We ran ωB97M-V/SMD//B3LYP-D4 on the aqueous cleavage of the Zr-O bond of Zr(OH)3-OSi(OH)3 (a cluster model of a silicate of Zr) by HF with H3O⁺ (3 further explicit waters, etchant at 1 mol/L, its parts already together, a path on which the metal first binds the new group) (remark: this method missed its lab check; includes the metal's uptake of water; the metal may hold too few waters; forms with a further bridge, which can be much lower, were left out) and found that its ΔGPC relative to isolated reactants (T = 25 °C) is -88.8 kJ/mol.
We ran ωB97X-D3(BJ) on gaseous ReO2(OH)⁺ (doublet, cation of: hydroxodioxorhenium) and found that its energy of zero-point vibrations is 0.526 eV, its minimum harmonic frequency ω_min is 148 cm-1 and its highest vibrational frequency in the harmonic approximation is 3780 cm-1.
When polar orthorhombic (Pca21) Hf0.5Zr0.5O2 with Y on 6.25% of the cation sites and compensating vacancies on 1.56% of the O sites (uniform switching through the tetragonal structure, (001) film, ε_biax = 0%, one quasirandom Hf15Zr15Y2O63 cell) is calculated with GGA-PBEsol (remark: not checked against measurements), the ΔEsw (switching barrier) is 45.4 meV per formula unit, the total energy change on polarization reversal with the dopant configuration frozen is 14.9 meV per formula unit and the half of the polarisation reversal 2P_s along the c-axis is 49.3 μC/cm².
When Gd-Nb co-doped Pbcn HfO2 (3.12 cat.% Gd, 3.12 cat.% Nb) (fully relaxed Hf30GdNbO64 supercell, one special quasi-random structure) is calculated with r2SCAN+rVV10 (remark: not checked against measurements), the relative energy with respect to the ferroelectric Pca2_1 phase is 63.5 meV per formula unit.